According to r2SCAN meta-GGA, Ti4CoGe in P4/mcc has an average partial charge on titanium by Bader partitioning of 0.90 e, an average partial charge on cobalt by Bader partitioning of -2.00 e and an average partial charge on germanium by Bader partitioning of -1.59 e.
At the r2SCAN+U level, Ru4Cu3O12 in No. 204 shows an average partial charge on copper by Bader partitioning of 1.23 e, an average partial charge on ruthenium by Bader partitioning of 2.01 e and an average partial charge on oxygen by Bader partitioning of -0.98 e.
According to r2SCAN meta-GGA, SrYGa in Cmcm has an average partial charge on strontium by Bader partitioning of 0.79 e, an average partial charge on yttrium by Bader partitioning of 0.86 e and an average partial charge on gallium by Bader partitioning of -1.66 e.
At the r2SCAN meta-GGA level, Ca7RhN6 in Ibam shows an average partial charge on calcium by Bader partitioning of 1.40 e, an average partial charge on rhodium by Bader partitioning of 0.67 e and an average partial charge on nitrogen by Bader partitioning of -1.74 e.